First-principles data

| Crystal | Space group | Case | Method | Remark | Mean electron effective mass [electron masses] |
|---|---|---|---|---|---|
| orthorhombic ordered Rb2In0.5Ga2.5 | Imm2 | - | DFT (r2SCAN) | doubtful | 0.20 |
| triclinic ordered Ba2Cu2Te0.5S0.5Se2 | P-1 | - | DFT (r2SCAN) | - | 0.30 |
| monoclinic BiSBr | P2_1/m | free-standing 2D crystal, 1 layer | rVV10 | - | 0.27 |
| tetragonal Li4Sr4BiSb3 | I4mm | - | DFT (r2SCAN) | doubtful | 0.54 |
| Rb2ZrCl2I4 | C2/m | - | sX-LDA | doubtful | 1.51 |
| monoclinic CsHF2 | C2/m | - | rev-vdW-DF2 | - | 0.57 |
| TlO3Br | R3m | - | BEEF-vdW | - | 0.73 |
| tetragonal ordered Sr0.5Ca0.5B2C2 | I422 | - | hybrid DFT (HSE06) | - | 0.73 |
| triclinic Mg2AgAuIn2Te6 | P1 | - | AK13 | - | 0.21 |
| trigonal La3Al5SnO14 | P321 | - | DFT-PBEsol | - | 0.50 |
| tetragonal ordered Al2Sn0.5Si0.5Se | I-4 | - | DFT-PBEsol | doubtful | 0.34 |
| monoclinic ordered Sn0.5Si0.5O2 | Pc | - | DFT-PBEsol | - | 0.66 |